When Ga-site Mg in ordered Ga₀.₈₇₅Al₀.₁₂₅As in F-43m (ordered alloy, 24g site, 4 As nearest neighbours at a mean 2.46 Å, elemental reservoirs) is calculated with r²SCAN with HSE06 band edges (remark: not checked against measurements), the formation energy with Fermi level in mid gap is -0.05 eV and the most stable charge with Fermi level in mid gap is -1 e. When Al-site Ni in ordered AlSb₀.₁₂₅As₀.₈₇₅ in F-43m (site 16e of an ordered alloy, neighbours 3×As and 1×Sb, ⟨d⟩ = 2.49 Å, all Δμ = 0 (elemental references)) is calculated with HSE06 hybrid DFT (remark: a hybrid suits this metal reservoir poorly; not checked against measurements), the formation energy with Fermi level in mid gap is 1.50 eV, the most stable charge with Fermi level in mid gap is -1 e, the formation energy with Fermi level at valence band top (charge 0) is 1.85 eV and the formation energy with Fermi level at valence band top (charge -1) is 2.34 eV. When the Co interstitial in rhombohedral LaAlO₃ (using elemental reference phases for the atomic chemical potentials) is calculated with rev-vdW-DF2 with HSE06 band edges (remark: a lower state may be missing; not checked against measurements), the formation energy with Fermi level in mid gap is 4.25 eV and the most stable charge with Fermi level in mid gap is 1 e. We ran r²SCAN+rVV10 with HSE06 band edges on In-site Sc in indium antimonide InSb (using elemental reference phases for the atomic chemical potentials) (remark: an unsure finite-size correction; not checked against measurements) and found that its formation energy with Fermi level in mid gap is -0.59 eV and its most stable charge with Fermi level in mid gap is 0.00 e.